Calculated properties

Within DFT (r2SCAN), monoclinic Cu₂Pd₃Hf₂ (C2/m) is found to have a bulk modulus K of 169 GPa.
monoclinic C₁₄H₄₂CdN₄O₁₆ (C2) was studied in r2SCAN+rVV10, where its bulk modulus K equals 20 GPa.
Within DFT (r2SCAN), ScZrN (P-6m2) is found to have a bulk modulus K of 125 GPa.
Within r2SCAN+U, SrBi2FeO6 (R3) is found to have a bulk modulus K of 114 GPa.
Within DFT (r2SCAN), ZrMo2O8 (C2/c) is found to have a bulk modulus K of 103 GPa. Measurements on ZrMo2O8 (α, P-31c) find a bulk modulus of 17 GPa.
monoclinic ZnBa₂Si₂O₇ (C2/c) was studied in DFT (r2SCAN), where its bulk modulus K equals 85 GPa.
Within DFT (r2SCAN), hexagonal GaZnHf (P-6m2) is found to have a bulk modulus K of 128 GPa.
monoclinic AgCuNa₄As₂ (C2/m) was studied in DFT (r2SCAN), where its bulk modulus K equals 33 GPa.